Calculated properties

orthorhombic YTc4Si2 (Cmmm), spin-orbit: if heavy by anisotropic Eliashberg theory in r²SCAN -> anisotropic Eliashberg Tc with the r2SCAN functional (incl. SOC correction, if any) 8.4 K
hexagonal Sc4Mo5C9 (P-6m2), spin-orbit: if heavy by anisotropic Eliashberg theory in r²SCAN -> anisotropic Eliashberg Tc with the r2SCAN functional (incl. SOC correction, if any) 40.8 K
tetragonal Ti5ON4 (I4/m), spin-orbit: if heavy by anisotropic Eliashberg theory in r²SCAN -> anisotropic Eliashberg Tc with the r2SCAN functional (incl. SOC correction, if any) 10.6 K
orthorhombic Mo4Zn5Ga5 (Cmmm), spin-orbit: if heavy by anisotropic Eliashberg theory in r²SCAN -> anisotropic Eliashberg Tc with the r2SCAN functional (incl. SOC correction, if any) 2.7 K
rhombohedral MgAl3 (R-3m), spin-orbit: if heavy by anisotropic Eliashberg theory in r²SCAN -> anisotropic Eliashberg Tc with the r2SCAN functional (incl. SOC correction, if any) 0.7 K
orthorhombic ScBe2B (Cmcm), spin-orbit: if heavy by anisotropic Eliashberg theory in r²SCAN -> anisotropic Eliashberg Tc with the r2SCAN functional (incl. SOC correction, if any) 3.6 K
Rh2B (P63/mmc), spin-orbit: if heavy by anisotropic Eliashberg theory in r²SCAN -> anisotropic Eliashberg Tc with the r2SCAN functional (incl. SOC correction, if any) 1.6 K
Y4Se3S (P4/mmm), spin-orbit: if heavy by anisotropic Eliashberg theory in r²SCAN -> anisotropic Eliashberg Tc with the r2SCAN functional (incl. SOC correction, if any) 6.7 K
In3O (P-3m1), spin-orbit: if heavy by anisotropic Eliashberg theory in r²SCAN -> anisotropic Eliashberg Tc with the r2SCAN functional (incl. SOC correction, if any) 6.2 K
orthorhombic LiC5 (Cmmm), spin-orbit: if heavy by anisotropic Eliashberg theory in r²SCAN -> anisotropic Eliashberg Tc with the r2SCAN functional (incl. SOC correction, if any) 2.0 K
AlB2-type niobium diboride, spin-orbit: if heavy by anisotropic Eliashberg theory in r²SCAN -> anisotropic Eliashberg Tc with the r2SCAN functional (incl. SOC correction, if any) 13.1 K
LiMg6B2 (P-6m2), spin-orbit: if heavy by anisotropic Eliashberg theory in r²SCAN -> anisotropic Eliashberg Tc with the r2SCAN functional (incl. SOC correction, if any) 54.3 K
monoclinic Cs2Ag (P2_1/m), spin-orbit: if heavy by anisotropic Eliashberg theory in r²SCAN -> anisotropic Eliashberg Tc with the r2SCAN functional (incl. SOC correction, if any) 0.0 K
tetragonal Nb3B2 (P4/mbm) by anisotropic Eliashberg theory in r²SCAN -> anisotropic Eliashberg Tc with the r2SCAN functional (incl. SOC correction, if any) 0.0 K
cubic TiVTc2 (Fm-3m), spin-orbit: if heavy by anisotropic Eliashberg theory in r²SCAN -> anisotropic Eliashberg Tc with the r2SCAN functional (incl. SOC correction, if any) 0.7 K
RuRh3 (R-3m), spin-orbit: if heavy by anisotropic Eliashberg theory in r²SCAN -> anisotropic Eliashberg Tc with the r2SCAN functional (incl. SOC correction, if any) 1.4 K
hexagonal LiAgGe (P6_3/mmc), spin-orbit: if heavy by anisotropic Eliashberg theory in r²SCAN -> anisotropic Eliashberg Tc with the r2SCAN functional (incl. SOC correction, if any) 3.5 K
cubic Sc4Tc3Ni (Im-3m), spin-orbit: if heavy by anisotropic Eliashberg theory in r²SCAN -> anisotropic Eliashberg Tc with the r2SCAN functional (incl. SOC correction, if any) 13.7 K
orthorhombic Y3CN (Imm2), spin-orbit: if heavy by anisotropic Eliashberg theory in r²SCAN -> anisotropic Eliashberg Tc with the r2SCAN functional (incl. SOC correction, if any) 0.0 K
Zr4Nb4Ni (C2/m) by anisotropic Eliashberg theory in r²SCAN -> anisotropic Eliashberg Tc with the r2SCAN functional (incl. SOC correction, if any) 13.8 K
tetragonal Ti4NbC3N2 (I4/mmm) by anisotropic Eliashberg theory in r²SCAN -> anisotropic Eliashberg Tc with the r2SCAN functional (incl. SOC correction, if any) 8.6 K
tetragonal LiInGa2 (P4/mmm), spin-orbit: if heavy by anisotropic Eliashberg theory in r²SCAN -> anisotropic Eliashberg Tc with the r2SCAN functional (incl. SOC correction, if any) 5.1 K
ScCuGe (P-62m), spin-orbit: if heavy by anisotropic Eliashberg theory in r²SCAN -> anisotropic Eliashberg Tc with the r2SCAN functional (incl. SOC correction, if any) 0.0 K
Ti2NbC2N (P-3m1), spin-orbit: if heavy by anisotropic Eliashberg theory in r²SCAN -> anisotropic Eliashberg Tc with the r2SCAN functional (incl. SOC correction, if any) 6.1 K
Zr3CdO (Cmcm), spin-orbit: if heavy by anisotropic Eliashberg theory in r²SCAN -> anisotropic Eliashberg Tc with the r2SCAN functional (incl. SOC correction, if any) 0.4 K
orthorhombic V2Zn (Fmmm), spin-orbit: if heavy by anisotropic Eliashberg theory in r²SCAN -> anisotropic Eliashberg Tc with the r2SCAN functional (incl. SOC correction, if any) 2.2 K
orthorhombic ScMo2C2H (Imm2), spin-orbit: if heavy by anisotropic Eliashberg theory in r²SCAN -> anisotropic Eliashberg Tc with the r2SCAN functional (incl. SOC correction, if any) 10.7 K
Nb4CoGe (P4/mcc), spin-orbit: if heavy by anisotropic Eliashberg theory in r²SCAN -> anisotropic Eliashberg Tc with the r2SCAN functional (incl. SOC correction, if any) 3.8 K
tetragonal Sc3Rh4Al (P4/mmm), spin-orbit: if heavy by anisotropic Eliashberg theory in r²SCAN -> anisotropic Eliashberg Tc with the r2SCAN functional (incl. SOC correction, if any) 0.0 K
cubic antiperovskite Ni3ZnN, spin-orbit: if heavy by anisotropic Eliashberg theory in r²SCAN -> anisotropic Eliashberg Tc with the r2SCAN functional (incl. SOC correction, if any) 10.8 K
rhombohedral Nb3BN (R-3), spin-orbit: if heavy by anisotropic Eliashberg theory in r²SCAN -> anisotropic Eliashberg Tc with the r2SCAN functional (incl. SOC correction, if any) 7.0 K
hexagonal Ti6Si2B (P-62m), spin-orbit: if heavy by anisotropic Eliashberg theory in r²SCAN -> anisotropic Eliashberg Tc with the r2SCAN functional (incl. SOC correction, if any) 0.0 K